Simulation summary

When ordered Hf0.25Ti0.75C (space group Pm-3m) is calculated with DFT-r2SCAN, the modulus of rigidity is 190 GPa and the elastic modulus (E) is 455 GPa.
When the (110) surface of W3Mo (space group Fm-3m) is calculated with RPBE, the RPBE molecular adsorption energy of H2O is -0.35 eV.
We ran DFT-r2SCAN on chalcopyrite MgSiP2 (space group I-42d) and found that its enthalpy of formation is -0.53 eV/atom.
We ran DFT-r2SCAN on YPt2Zn3 (space group P6/mmm) and found that its enthalpy of formation is -0.81 eV/atom.
We ran the study of a defect (r²SCAN, against HSE06's band edges, with one trapped carrier's self-interaction removed) on a beryllium-on-aluminum substitution (Be_Al) in tialite (Al2TiO5) and found that its dopant E_form (mid-gap Fermi level) is 1.53 eV.
When the gamma2-Mn5Al8 (10-11) surface (space group R3m) is calculated with DFT-r2SCAN, the r2SCAN E_ads(N2, molecular) is -0.15 eV.
We ran DFT-r2SCAN on a neutral missing oxygen atom (V_O) in Ca2MgIrO6 (space group P21/c) and found that its ΔM_tot per vacancy is 1.19 μ_B.
We ran DFT-r2SCAN on Ag8Zn4In (space group C2/m) and found that its incompressibility is 99 GPa.
We ran r²SCAN+rVV10, against HSE06's band edges on a phosphorus-on-sulfur substitution (P_S) in MgHg2S3 (space group Imm2) and found that its EC − ED is 0.90 eV, its defect acceptor level above the valence band edge is 0.64 eV and its deepest defect level measured from the nearest band edge is 0.64 eV.
We ran DFT-HSE06 on cubic antiperovskite Sr3AsN and found that its computed band gap is 1.24 eV.
When ordered Sc0.125Al0.875N (space group Cm) is calculated with r²SCAN+rVV10, the modulus of rigidity is 108 GPa and the elastic modulus (E) is 275 GPa.
When the Ca3Cu2Al7 (0001) surface (space group R-3m) is calculated with DFT-r2SCAN, the surface energy σ is 1.02 J m-2.